r2SCAN run on Sr3H10B2F2 [C2/m], species: H2O finished: energy released on H2O uptake = 1.84 eV per molecule, gravimetric H2O uptake in the first step = 8.1 %
r2SCAN run on PbFCl-type NdOCl, species: H2O finished: energy released on H2O uptake = 1.02 eV per molecule, gravimetric H2O uptake in the first step = 9.2 %